According to r²SCAN, a Ni_i center in hafnon (hafnium silicate) has a nearest-neighbour distance dNN of Ni (neighbour: O), charge +3 of 1.83 angstrom, a nearest-neighbour distance dNN of Ni (neighbour: O), charge +2 of 1.93 angstrom, a nearest-neighbour distance dNN of Ni (neighbour: O), charge +1 of 1.89 angstrom, a nearest-neighbour distance dNN of Ni (neighbour: O), charge -2 of 1.97 angstrom and a nearest-neighbour distance dNN of Ni (neighbour: O), charge -4 of 2.06 angstrom.